[r2SCAN on HSE06 geometries] ordered Hf₀.₅Zr₀.₅O₂ (Pc), pair made of a N-for-O substitution and an Y-for-Zr substitution, polar orthorhombic phase, Hf and Zr in alternate (001) planes, charge +3, spin 1/2, on the O site with 1 Hf and 2 Zr at a mean 2.11 Å, about C1 symmetry, nucleus: Y with 7 O at 2.09 to 2.77 Å and 1 N at 2.35 Å, part of the defect, 2.35 Å from the atom with the most spin: N↑ − N↓ in the atom's Voronoi cell = 0.020 electrons
[binary-encounter-Bethe (BEB) theory on G0W0 levels//ωB97X-D3(BJ)] gaseous Mn(iPr-amd)2, name: bis(N,N'-diisopropylacetamidinato)manganese (remark: not checked against measurements): total ionization cross section at an incident electron energy of 50 eV = 56.7 Å², total ionization cross section at an incident electron energy of 70 eV = 60.0 Å², total ionization cross section at an incident electron energy of 100 eV = 58.5 Å², total ionization cross section at an incident electron energy of 200 eV = 46.7 Å², total ionization cross section at an incident electron energy of 500 eV = 27.6 Å², total ionization cross section at an incident electron energy of 1000 eV = 16.8 Å²